1. CaF2 (Fm-3m), La migration by the interstitial mechanism, fluorite-type, charge +3: HSE06 migration barrier (in all three dimensions) 3.10 eV
2. LaAlO3 (R-3c), Pd migration by the interstitial mechanism, rhombohedral, charge 0: HSE06 migration barrier (in all three dimensions) 0.71 eV
3. Ta (Im-3m), Ti migration by the vacancy mechanism, bcc, on Ta's site, paired with a vacancy of Ta: r2SCAN migration barrier (in all three dimensions) 0.84 eV, top of the highest hop in which the guest moves 0.59 eV, activation energy of diffusion 3.71 eV, vacancy formation energy 3.05 eV, solute-vacancy binding energy (positive if they attract) 0.17 eV
4. GaN, Br migration by the interstitial mechanism, wurtzite, charge +1: RPA+ on HSE06's orbitals (remark: In r2SCAN a form with the displaced host atom further from the guest, or the host further rearranged, lies up to 0.2 eV below the lowest compact form; this method missed its lab check) migration barrier (within the (0 0 1) plane) 1.07 eV
5. ZnS (F-43m, cubic), diffusion of interstitial hydrogen, zinc-blende, 1+ charge state: HSE06 migration barrier (in all three dimensions) 0.64 eV
6. TiO2 (I4_1/amd, tetragonal), diffusion of interstitial argon, anatase, neutral charge state: HSE06 migration barrier (in all three dimensions) 0.51 eV
7. In2O3, diffusion of interstitial nitrogen, bixbyite, 3+ charge state: r2SCAN (remark: this method missed its lab check) migration barrier (in all three dimensions) 0.92 eV
8. HfO2, Zr migration by the interstitial mechanism, monoclinic, charge +4: RPA+ on HSE06's orbitals (remark: this method missed its lab check) migration barrier (along [1 0 0]) 2.44 eV
9. Al2O3, diffusion of interstitial nickel, corundum, 2+ charge state, unpaired electrons: 2: HSE06 (remark: By the program's test, r2SCAN's top is a crossing of two electronic states, and not a smooth saddle; this method missed its lab check) migration barrier (in all three dimensions) 3.32 eV
10. SrTiO3 (I4/mcm, tetragonal), diffusion of interstitial fluorine, tetragonal, 1- charge state: HSE06 migration barrier (within the (1 1 0) plane) 0.88 eV
11. ZrSiO4 (I4_1/amd, tetragonal), diffusion of interstitial zinc, zircon-type, 2+ charge state: r2SCAN migration barrier (along [0 0 1]) 0.03 eV, upper bound on the migration barrier (in all three dimensions) 2.10 eV
12. Ga4Sb3As (P-43m, cubic), diffusion of interstitial gallium, ion charge: 3, path: the easiest: r²SCAN+rVV10 on a learned potential's paths migration barrier 1.26 eV
13. Si, diffusion of interstitial antimony, 1+ charge state: r2SCAN (remark: In r2SCAN a form with the displaced host atom further from the guest, or the host further rearranged, lies up to 0.3 eV below the lowest compact form) migration barrier (in all three dimensions) 1.03 eV
14. SiO2, diffusion of interstitial iron, α-quartz, 1+ charge state, unpaired electrons: 3: r2SCAN (remark: this method missed its lab check) migration barrier (along [0 0 1]) 0.17 eV
15. Y3Al5O12 (Ia-3d, cubic), diffusion of interstitial ruthenium, garnet, 1+ charge state, unpaired electrons: 1: HSE06 migration barrier (along [1 1 1]) 0.87 eV
16. SnO2 (P42/mnm), Li migration by the interstitial mechanism, rutile, charge +1: HSE06 migration barrier (along [0 0 1]) 0.15 eV
17. InP, diffusion of interstitial tungsten, 1+ charge state, unpaired electrons: 1: r2SCAN (remark: The search reached its limit of time before it had tried every likely hop, so a lower path is likelier than usual; If the spin changes on the way, to 3 unpaired electrons, the barrier in r2SCAN could be as low as 0.95 eV; If the spin changes on the way, to 3 unpaired electrons, the barrier in HSE06 could be as low as 0.78 eV) migration barrier (in all three dimensions) 1.17 eV
18. La2O3 (P-3m1, trigonal), diffusion of interstitial iron, hexagonal, 3+ charge state, unpaired electrons: 5: r2SCAN (remark: The lowest form's or the saddle's largest moves, in the smaller cell and then in HSE06, add up to over 0.8 Å, so HSE06's value is less sure) migration barrier (within the (0 0 1) plane) 0.94 eV, upper bound on the migration barrier (in all three dimensions) 2.42 eV
19. SiC (P6_3mc, hexagonal), Vac(Si)-mediated Sn(Si) diffusion, 4H, 2- charge state, unpaired electrons: 2: r2SCAN migration barrier (within the (0 0 1) plane) 2.93 eV, top of the highest hop in which the guest moves 1.82 eV, upper bound on the migration barrier (in all three dimensions) 4.30 eV
20. β-MoSi2 (P6_222, hexagonal), diffusion of interstitial silicon, path: the easiest: HSE06 on a learned potential's paths migration barrier 0.79 eV
21. delafossite CuScO2 (R-3m), Cu migration by the interstitial mechanism, charge: 1, path: the easiest: r²SCAN on a learned potential's paths migration barrier 0.27 eV
22. NiSi2 (Fm-3m, cubic), Vac(Si)-mediated As(Si) diffusion, fluorite-type: r2SCAN migration barrier (in all three dimensions) 1.46 eV, top of the highest hop in which the guest moves 1.26 eV
23. Si2N2O (Cmc2_1, orthorhombic), diffusion of interstitial gold, orthorhombic, 1- charge state: r2SCAN migration barrier (along [0 0 1]) 0.58 eV
24. GeO2, diffusion of interstitial boron, α-quartz, 3+ charge state: r2SCAN (remark: r2SCAN's barrier changed by +0.32 eV from the smaller supercell to the larger, so it may not be converged in the cell's size; this method missed its lab check) migration barrier (along [0 0 1]) 0.91 eV
25. BeO (P6_3mc, hexagonal), Vac(Be)-mediated Cu(Be) diffusion, wurtzite, 2- charge state, unpaired electrons: 1: r2SCAN migration barrier (within the (0 0 1) plane) 2.01 eV, top of the highest hop in which the guest moves 0.67 eV, upper bound on the migration barrier (in all three dimensions) 2.09 eV
26. antiperovskite Ca3BiN (Pm-3m, cubic), calcium vacancy diffusion, ion charge: 2, path: the easiest: HSE06 on a learned potential's paths migration barrier 0.90 eV
27. AlN, Vac(Al)-mediated Zr(Al) diffusion, 2- charge state: r2SCAN migration barrier (in all three dimensions) 3.00 eV, top of the highest hop in which the guest moves 0.88 eV
28. Cu4CdZnSn2S8 (P-42m), Cu migration by the vacancy mechanism, charge: 1, path: the easiest: HSE06 on a learned potential's paths migration barrier 1.06 eV
29. BAs (F-43m, cubic), Vac(B)-mediated Sc(B) diffusion, zinc-blende, 3- charge state: r2SCAN migration barrier (in all three dimensions) 3.44 eV
30. Cu2HfIn (Fm-3m, cubic), diffusion of interstitial copper, path: the easiest: r²SCAN on a learned potential's paths migration barrier 0.10 eV
31. AlAs (F-43m), Zn migration by the vacancy mechanism, zinc-blende, on Al's site, paired with a vacancy of Al, charge -4: HSE06 (remark: The guest and the vacancy have formal charges of one sign, so they may repel, and be kept together only by the definition) migration barrier (in all three dimensions) 1.76 eV, top of the highest hop in which the guest moves 1.45 eV
32. MgO, Vac(Mg)-mediated Be(Mg) diffusion, 2- charge state: HSE06 migration barrier (in all three dimensions) 1.91 eV, top of the highest hop in which the guest moves 0.36 eV